DFT results

crystal & symmetry & case & functional & remark & result & lab value \\
\hline
LaTiPt2Zn & I-4m2 & +2.25% biaxial strain in the (100) plane & LDA & - & average DOS within approximately ±0.2 eV of the Fermi level 1.034 states/eV per atom & - \\
delafossite PdRhO$_2$ & - & ε_[11-20] = -3%, uniaxial & HSE06 & without LO-TO splitting & highest optical phonon frequency at Γ 711 cm⁻¹ & unstrained PdRhO2 (delafossite, R-3m): highest zone-centre phonon = 664 cm⁻¹ (A1g, highest of Raman-active modes only, Raman scattering) \\
ZrHf$_3$O$_8$ & P1 & - & LDA & doubtful: it includes the strain energy of another functional's geometry & ΔE$_{mix}$ vs. P21/c HfO$_2$ and P21/c ZrO$_2$ 0.636 meV/atom & - \\
Pb$_3$S$_2$Se & P-3m1 & - & r2SCAN & - & Hill shear modulus 31.24 GPa; isotropic Young's modulus in the Voigt–Reuss–Hill (VRH) scheme 79.00 GPa; elastic stiffness coefficient c$_{11}$ 95.32 GPa; elastic stiffness coefficient c$_{12}$ 29.79 GPa; elastic stiffness coefficient c$_{13}$ 42.63 GPa & - \\
Ca3SeTe2 & Immm & - & PBEsol & - & static dielectric constant ε$_0$ 13.0 & - \\
Y$_2$La$_2$O$_4$TeSe & Amm2 & -1% biaxial strain parallel to (001) & MACE-MPA-0+D3(BJ) (machine-learned potential) & - & strain energy per atom 2.425 meV/atom; average in-plane normal stress (+ tensile, − compressive) -2.042 GPa & - \\
CuSnGe & F-43m & - & r2SCAN+rVV10 & - & V/N 19.3 Å^3/atom & - \\
Al$_7$ScN$_8$ & P3m1 & - & PET-OMAD-S (machine-learned potential) & - & V/N 10.9 Å^3/atom & - \\